DFT results

crystal & space group & case & theory & remark & result \\
\hline
Mo$_2$WZrS$_8$ & P-6m2, no. 187 & - & r2SCAN+SOC & - & D(E) averaged from about 0.4 eV below to about 0.4 eV above E$_F$ 0.134 states/eV per atom \\
CuCo$_2$Nb & Fm-3m, no. 225 & Au substitutional on Cu (AuCu), substitution level 1/8 & DFT-r2SCAN & - & D(E) averaged from about 0.4 eV below to about 0.4 eV above E$_F$ 0.522 states/eV per atom \\
AlPd$_2$Pt & I4/mcm, no. 140 & Ag substitutional on Pt (AgPt), substitution level 1/8 & DFT-PBEsol & - & D(E) averaged from about 0.4 eV below to about 0.4 eV above E$_F$ 0.552 states/eV per atom \\
IrMo$_3$ & Pm-3n, no. 223 & Ga substitutional on Mo (GaMo), substitution level 1/24 & DFT-HSE06 & doubtful: the cells may differ in a second way, such as a distortion that only some of them made, so their differences needn't come from the stated change & D(E) averaged from about 0.4 eV below to about 0.4 eV above E$_F$ 0.703 states/eV per atom \\
SnCdCu$_2$Se$_2$Te$_2$ & Fmm2, no. 42 & - & rev-vdW-DF2 & - & D(E) averaged from about 0.4 eV below to about 0.4 eV above E$_F$ 0.163 states/eV per atom \\
FeNb$_6$As$_2$ & P31m, no. 157 & neutral As vacancy (VAs), cell size N$_{atoms}$ = 27 & DFT-PBEsol & - & D(E) averaged from about 0.4 eV below to about 0.4 eV above E$_F$ 0.733 states/eV per atom \\
Zn$_2$AuPd$_5$Ca$_8$ & Fmm2, no. 42 & - & r2SCAN+rVV10 & - & D(E) averaged from about 0.4 eV below to about 0.4 eV above E$_F$ 0.417 states/eV per atom; enthalpy of mixing ΔH$_{mix}$ from the Pmm2 end members Ca$_4$Au$_3$Zn and Ca$_4$Pd$_3$Zn -11.06 meV/atom \\
VTi$_3$Zr$_2$N$_8$ & Cm, no. 8 & - & DFT-HSE06 & - & D(E) averaged from about 0.4 eV below to about 0.4 eV above E$_F$ 0.069 states/eV per atom \\